When the neutral oxygen interstitial in rocksalt tantalum(IV) carbide (supercell of 32 atoms, under tantalum-rich conditions) is calculated with PBEsol (remark: doubtful), the formation energy E_f is 2.2 eV.

When BiSb5As6 [Cm] is calculated with PBE, the volume per atom is 27 Å3/atom.

When a neutral silicon vacancy (next to 4 Ge) in ordered Sn0.2Si0.3Ge0.5 [Cm] (30-atom supercell, referenced to the pure elements) is calculated with PBE+D3(BJ) (remark: doubtful: it includes the strain energy of another functional's geometry), the formation energy E_f is 2.0 eV.

When the NiPtCo(001) surface [P2/m] (6.4 Å slab) is calculated with PET-OMat-S (machine-learned potential), the surface energy is 1.4 J/m².

When a sheet of ScGe2SbSe5 [P3m1] (1 layer) is calculated with rev-vdW-DF2, the E_f is -0.6 eV per atom.

We ran PBE on nitrogen incorporated on the oxygen sublattice (4-fold site) in Pt3PO4F3 [R3] (25% N doping) and found that its lattice constant a is 11.39 Å, its c is 4.745 Å, its mean distance between the dopant and the closest atom is 1.794 Å and its change in cell volume per atom is -1.879 %.

Measurements on Zr (α (hcp), P63/mmc) find a mean surface energy of 1.9 J/m². When the fcc zirconium(001) surface (8.9 Å slab) is calculated with LDA (remark: doubtful: it includes the strain energy of another functional's geometry), the surface energy is 1.7 J/m².

We ran PBE on Mo12IrRhNi2 [Fm-3] and found that its crystal density is 10.79 g/cm^3, its ⟨dNN⟩ is 2.523 Å, its lattice constant a is 9.873 Å, its avg. distance from Ir to its 12 NNs is 2.767 Å and its avg. distance from Rh to its 12 NNs is 2.763 Å.

When Cu4LiNa3O4 [Imm2] is calculated with PBEsol+U (remark: doubtful), the hole effective mass (harmonic mean over directions) is 4.787 m0.

We ran PBEsol on the AlInCTe(11-20) surface [R3m] (7.7 Å slab) and found that its ⟨dNN⟩ is 2.159 Å, its film thickness (nucleus to nucleus) is 6.562 Å and its minimum interatomic distance is 1.885 Å.

We ran PBEsol on ordered InAs0.25Sb0.75 [P-43m] and found that its crystal density is 5.652 g/cm^3, its ⟨dNN⟩ is 2.731 Å, its lattice constant a is 6.417 Å and its avg. distance from In to its 4 NNs is 2.780 Å.

We ran PBEsol on 3R-NbSe2 [R3m] and found that its electronic density of states near the Fermi level (within about 0.2 eV) is 0.843 states/eV per atom and its mean magnitude of the group velocity on the Fermi surface is 2.724 10⁵ m/s.

We ran PBE on a neutral Sb vacancy in BSb [F-43m] (32-atom cell) and found that its net spin magnetisation per cell is 0.999 μB and its maximum atom-resolved spin moment is 0.108 μB.

When AlIn2N2As [Cm] is calculated with SevenNet-0+D3(BJ) (machine-learned potential), the volume per atom is 18 Å3/atom.

We ran PBE on strontium titanium trioxide (SrTiO3) [Pm] and found that its lattice constant a is 3.932 Å, its unit cell dimension b is 3.932 Å and its c is 3.983 Å.

We ran PBE on ordered Hf0.5Zr0.5O2 [Pmmn] and found that its theoretical largest spacing between adjacent energy levels near the Fermi level is 4.193 eV and its theoretical occupied-unoccupied gap is 4.193 eV.

When In4Ga2PNAs4 [C222] is calculated with HSE06 (remark: doubtful: it includes the strain energy of another functional's geometry), the ΔH_mix relative to In2GaPAs2 (I-4m2) and In2GaNAs2 (I-4m2) is -0.106 meV/atom.

As measured, bulk TiSi2 (face-centred orthorhombic, Fddd) has a band gap of 0 eV (a metal, no gap). When the C54-titanium disilicide(010) surface (8.3 Å slab) is calculated with revPBE, the theoretical electronic band gap is 0.0 eV.

We ran r2SCAN on the 1T-palladium ditelluride(10-10) surface (7.1 Å slab) and found that its E_vac − EF is 4.9 eV.

We ran PBEsol on the L10-ordered GaMn(110) surface (5.7 Å slab) and found that its ⟨dNN⟩ is 2.604 Å, its film thickness (nucleus to nucleus) is 4.110 Å and its minimum interatomic distance is 2.595 Å.

When the neutral hydrogen interstitial in germanium(II) sulfide (GeS) [R3m] (supercell of 32 atoms, under germanium-rich conditions) is calculated with PBEsol (remark: doubtful), the formation energy E_f is 1.4 eV.

When silver aluminum ditelluride (AgAlTe2) [Fdd2] is calculated with MS2, the hole effective mass (harmonic mean over directions) is 0.322 m0.

Measurements on InP (phase not stated) find an ionisation energy of 5.69 eV (photothreshold). We ran HSE06@PBE on the wurtzite indium monophosphide(10-10) surface [P63mc] (3.6 Å slab) and found that its E_vac − E_VBM is 5.7 eV.

When the (0001) surface of ilmenite-type ZnSnO3 [R-3] (19.1 Å film) is calculated with PBEsol+D3(BJ) (remark: doubtful: it includes the strain energy of another functional's geometry), the surface energy is 0.7 J/m².